{"formula": "alpha-Al2O3", "sg": "R-3c", "case": "Si on Al's site next to interstitial H, net spin 0 μB at charge +2 and 1 μB at charge +1", "xc": "r2SCAN", "remark": "it has rearranged away from the named sites; one charge is never the lowest (negative U); the pair isn't bound at some charges; one vibration describes it poorly; from an extrapolated curve; such barriers missed their lab check, and real ones can be far lower", "classical capture barrier from the configuration-coordinate curves (electron capture at charge +2) [eV]": 0.39, "Marcus capture barrier (electron capture at charge +2) [eV]": 0.19}
{"formula": "bixbyite In2O3", "sg": "Ia-3", "case": "Vac_In–Zn_In, at In sites with 6 O neighbors (average 2.18 Å) and 6 O neighbors (average 2.19 Å), spin moment 3 μB in the +1 charge state and 2 μB in the 0 charge state", "xc": "HISS", "remark": "the same atoms are lower as another defect; the spin is unsure; the host also self-traps holes; from an extrapolated curve; such barriers missed their lab check, and real ones can be far lower", "classical capture barrier from the configuration-coordinate curves (hole capture at charge 0) [eV]": 0.00}
{"formula": "diamond cubic Si", "case": "O_i–F_i, overall spin moment 0 μB when the defect charge is +1, 1 μB when it is 0", "xc": "r2SCAN", "remark": "one charge is never the lowest (negative U); such barriers missed their lab check, and real ones can be far lower", "classical capture barrier from the configuration-coordinate curves (hole capture at charge 0) [eV]": 0.08}
{"formula": "monoclinic HfO2", "case": "Vac_O–C_O, at O sites with 4 Hf neighbors (average 2.20 Å) and 3 Hf neighbors (average 2.08 Å), spin moment 0 μB in the 0 charge state and 1 μB in the -1 charge state", "xc": "r2SCAN", "remark": "such barriers missed their lab check, and real ones can be far lower", "classical capture barrier from the configuration-coordinate curves (electron capture at charge 0) [eV]": 0.00, "Marcus capture barrier (electron capture at charge 0) [eV]": 0.00}
{"formula": "m-ZrO2", "case": "point defect Ir_Zr, overall spin moment 4 μB when the defect charge is +3, 3 μB when it is +2", "xc": "DD-r2SCAN", "remark": "the spin is unsure; the host also self-traps holes; from an extrapolated curve; such barriers missed their lab check, and real ones can be far lower", "classical capture barrier from the configuration-coordinate curves (hole capture at charge +2) [eV]": 0.05, "Marcus capture barrier (hole capture at charge +2) [eV]": 0.05}
{"formula": "alpha-GaN", "case": "Mg_Ga–Be_Ga, overall spin moment 0 μB when the defect charge is 0, 1 μB when it is -1", "xc": "DD-r2SCAN", "remark": "one charge is never the lowest (negative U); the spin is unsure; one vibration describes it poorly; the carrier changes its orbital on the way; from an extrapolated curve; such barriers missed their lab check, and real ones can be far lower", "classical capture barrier from the configuration-coordinate curves (electron capture at charge 0) [eV]": 0.01}